bond-order (force field) gives Cd1 Te2 Zn1 (Pna21) (-1.2% uniaxial strain along [001]) an E(ε) − E(0) of 0.933 meV/atom and a tension-positive uniaxial stress of -0.818 GPa.
DFT (LDA) predicts that Cr1 Sn2 (Fddd) has a DOS within ~0.4 eV of E_F of 0.876 states/eV per atom.
DFT (r2SCAN) predicts that Ag1 Ga1 Se2 (P-4m2) has a length of lattice vector a of 3.954 Å, a unit cell dimension c of 6.352 Å, a crystal density of 5.610 g cm⁻³ and a nearest-neighbor distance averaged over all atoms of 2.488 Å. As measured, Ag1 Ga1 Se2 (chalcopyrite, I-42d) has a density of 5.84 g/cm³ (X-ray).
DFT (LDA) gives Cu2HgTiS4 (I-42m) (+2.25% uniaxial strain along [100]) (remark: doubtful: the gap is so narrow that the bands may be inverted) a directional harmonic mean hole mass ⟨1/m_h*⟩⁻¹ of 0.726 mₑ.